Computed values

EAM (force field) run on Co2Pt3Ni2 (space group R3m) finished: volume per atom = 12.7 Å³ per atom
r2SCAN run on Ba2SiSSe3 (space group P21/m) finished: CBM effective mass = 0.88 m_e